Q: What does r²SCAN+rVV10 give for a surface Ta atom (bonded to 5 N, and to F of the adsorbate; 0.7 Å below the adsorbate-free surface's top heavy atom) beside intact adsorbed CHF3 on structurally distorted (100)-oriented cubic TaN with a bare surface (at a coverage of 0.65/nm²) (remark: the thin slab distorts; the surface is metastable, as it has a lower form)?
A: The smallest bond length d(Ta–N) is 2.15 Å, the length of the longest tantalum–nitrogen bond is 2.30 Å and the interatomic distance of the Ta-F bond (substrate to adsorbate) is 2.47 Å.